Computed values

We ran rev-vdW-DF2 on the reaction Al(dmap)I* → Al(dmap)* + I* on Al/Cu-terminated η2-CuAl(001) (axes b < c < a) (dmap: 1-dimethylamino-2-propoxide) (remark: this method missed its lab check; the saddle has no imaginary mode on a rigid slab) and found that its activation energy (E_a) relative to the adsorbed reactant state is 0.25 eV.
When the complex formed by a Hf atom occupying an Al lattice site and a Hf atom occupying an Al lattice site in 2H-aluminum nitride (charge -1, spin 1/2, about Cs symmetry, nucleus: Al with 4 N at 1.85 to 1.91 Å, 3.34 Å from the atom with the most spin, mean of 2 alike) is calculated with PBEsol on HSE06 geometries, the Voronoi spin population of the atom is 0.004 electrons.
We ran TASK on r2SCAN geometries on BAs (F-43m) with C on 6.25% of the As sites (2.3×10²¹ cm⁻³) (periodic array of neutral dopants, at the undoped r2SCAN lattice, no spin-orbit coupling) (remark: not checked against measurements) and found that its free-hole-to-acceptor ratio p/N_A is 1.
When an O atom (bonded to 3 In and 2 Zn; 2.69 Å from the defect) at an O vacancy holding one H (charge +1; as H on metal; the missing O was bonded to 2 In and 2 Zn; nearest metals Zn at 1.9 Å, In at 2.0 Å, Zn at 2.3 Å, In at 2.4 Å and Zn at 3.3 Å) in amorphous In-Zn oxide (In:Zn = 1:2) is calculated with DFT-r2SCAN (remark: such values missed their lab check; a learned potential made the glass), the ¹⁷O quadrupolar coupling constant C_Q is 2.12 MHz and the asymmetry parameter of the nuclear quadrupole interaction is 0.35.
When an N atom (bonded to 2 C and Si, and to Ga of the surface) of intact adsorbed SiMe3(NMe2) on bare (010) face of beta-Ga2O3 (coverage 0.73 per nm²) is calculated with HSE06 ΔSCF on r2SCAN+rVV10 geometries (remark: not checked against measurements; the surface is metastable, as it has a lower form), the N 1s CLS (reference: N bonded to 2 C and 1 Si in gaseous TMSDMA) is 1.90 eV.
When atomic O adsorbed on Ru(10-15) precovered with 1.2 dmpd per nm² (1.69 nm² cell, dmpd: 2,4-dimethylpentadienyl) is calculated with r2SCAN+rVV10//rev-vdW-DF2 (remark: the same calculation in rev-vdW-DF2 missed its lab check on clean surfaces; the clean surface's cell may differ in width), the ΔE_ads relative to the clean surface (positive = weaker adsorption) is 0.00 eV.
When the reaction MoOF4* + H* → MoOF3* + HF* on Mo(110) precovered with 10.7 H per nm² (1.12 nm² cell) is calculated with rev-vdW-DF2 (remark: the barrier may be too high, as the path starts above the reactants' lowest state; the barrier may be too low, as DFT didn't follow the whole path), the molybdenum-fluorine distance in the activated complex (bond being broken) is 2.12 Å, the F-H bond length in the transition state (forming bond) is 1.27 Å, the rigid-slab imaginary frequency at the first-order saddle point, given as a positive number is 1016 cm-1, the q_Bader(ads) at the TS is -1.77 e and the ZPE(TS) − ZPE(reactant state) is -0.09 eV.
When an extra Rh atom in densified amorphous SiO2 (charge 0, mean over cells' lowest sites) is calculated with DFT-r2SCAN (remark: not checked against measurements; the glass is a bond-switching model), the E_sol (ref. bulk Rh) is 3.73 eV and the solution energy with a gas-phase Rh atom as reference is -1.68 eV.
When the gas-phase reaction Sc(Me-amd)Cp2 → ScCp2 + Me-amd (Me-amd: N,N'-dimethylacetamidinate) is calculated with a collision-limit estimate on CCSD(T)//PBE0-D3(BJ) with Lindemann falloff (remark: not checked against measurements; the program warned about an electronic state), the upper bound on the rate constant as log10(k/s⁻¹), 300 °C, 100 Pa N2 is -21.3.
When an O vacancy near the Al2O3/As-terminated GaAs(001) interface (4.0 Å into the amorphous Al2O3 from interface 1, the upper As-terminated (001) face of GaAs against Al2O3, at a site bonded to 3 Al) is calculated with DFT-r2SCAN (remark: one site in one model; a metastable level in HSE06; not converged with the cell's size; a lower structure may be missing; the same calculation in HSE06 missed its lab check), the energy of the +2/+1 transition level relative to the valence-band edge of GaAs is 0.32 eV.
When the gas-phase ligand exchange Hf(N(CH3)2)4 + Al(CH3)3 → Hf(N(CH3)2)3(CH3) + Al(N(CH3)2)(CH3)2 is calculated with r2SCAN-D4//ωB97X-D3(BJ) (remark: not checked against measurements), the reaction enthalpy ΔH_r (298 K) is 3.0 kJ mol⁻¹.
When Si–O bond cleavage in the silicon oxynitride cluster model Si(NH2)(OH)2-OSiH3 by H3PO4 together with H3O⁺ in aqueous solution (3 further explicit waters, etchant at 1 mol/L, its parts already together, associative path) is calculated with ωB97M-V/C-PCM//B3LYP-D4 (remark: this method missed its lab check), the ΔG of the reactant complex vs. separated reactants (25 °C) is -2.9 kJ mol⁻¹, the free energy of the Si–O bond-forming transition state TS1 relative to the isolated reactants at 25 °C is 17.4 kJ mol⁻¹, the G(first intermediate, adduct) − G(separated reactants) at 25 °C is -0.1 kJ mol⁻¹, the Gibbs free energy of TS2 (Si–O bond formation) relative to the separated reactants at 25 °C is 32.5 kJ mol⁻¹, the Gibbs free energy of the second intermediate (adduct) relative to the separated reactants at 25 °C is 3.0 kJ mol⁻¹ and the ΔG(TS3, H transfer) vs. separated reactants at 25 °C is 2.3 kJ mol⁻¹.